First-principles data

## BaSn3 [P63/mmc]
r2SCAN meta-GGA results
density ρ: 6.34 g/cc
E_coh per atom: 3.45 eV/atom
total DOS at the Fermi energy: 0.403 per eV per atom

## Pd5InS [P4/mmm]
r2SCAN meta-GGA results
intrinsic resistivity at 300 K: 40.8 μΩ-cm

## Ba2ZrO3F2 [I-4m2]
r2SCAN+rVV10 results
static dielectric constant κ: 18.1

## SrNiP [P63/mmc], wavelength: 633, thickness: 10
r2SCAN meta-GGA results
smallest principal value of ħω_p: 0.81 eV
R(633 nm): 50 %
localized surface plasmon resonance quality factor −ε1/ε2 at 633 nm: 0.06
lightness in CIE L*a*b* colour space: 77
colour coordinate a*: -10
b* color value (+ yellow, − blue): 19